Crystal, Symmetry, System, Theory, Result
PbGe2Te4, R-3m, -, DFT-r2SCAN, current spin polarization (I_maj − I_min)/(I_maj + I_min) 0.00 %; minimum directional plasma frequency 4.31 eV; ωp (maximum over directions) 4.42 eV; ρλ product 16.0 10⁻¹⁶ Ω m²; resistivity–mean free path product along the most favorable axis 15.2 10⁻¹⁶ Ω m²; ρλ figure of merit along the least favorable axis 16.4 10⁻¹⁶ Ω m²
Ru₂Be₃Ge, "P4/mmm, no. 123", -, DFT-PBEsol, density 7.60 g/cm³; energy above the lowest-energy combination of other phases 230 meV/atom; DOS at EF 0.33 per eV per atom
Mo2B, I4/m, (211) surface, DFT-r2SCAN, WF 4.7 eV
ZnAlAsSe, "P3m1, no. 156", -, DFT-HSE06, theoretical Eg 1.9 eV
ZnH₂, "P4₂/mnm, no. 136", carriers: electrons, "PBEsol, with the gap widened to HSE06's", optical dielectric constant ε∞ with the gap opened to match HSE06 8.0; total (electronic + ionic) dielectric constant with the gap shifted to that of HSE06 30.0
ZrRuOsSi, "P4/nmm, no. 129", "temperature: 300, bands: hse06, carriers: holes, doping: 19", r²SCAN's bands fitted to HSE06's (with spin-orbit coupling), HSE06+SOC band gap of the bands used 0.76 eV
Na₂YO₂F, "P-3m1, no. 164", -, DFT-r2SCAN, shear modulus 50 GPa; Young modulus 124 GPa
IrBeB, Pnma, -, DFT-HSE06, V/N 10 Å3/atom